Task: estimate the r²SCAN+rVV10 result for the etch step (*O)3Si(OH) + HF(g) + MeOH(g) → (*O)3SiF + CH3OH(g) + H2O(g) (HF replacing OH, with MeOH as the proton's relay) on amorphous SiO2 with a surface OH concentration of 4.1 × 10¹⁴ cm⁻² (at a site where one Si atom starts bonded to O at 1.59, O at 1.61, O at 1.64, O at 1.65 Å, 1.45 nm² cell) (remark: this method missed its lab check on barriers; a better way to the gas may need less; one patch of a glass that a learned potential made; one site of one small amorphous model; the surface is metastable, as it has a lower form).
Answer: highest overall barrier between any state and a later state, with the desorption step counted 1.44 eV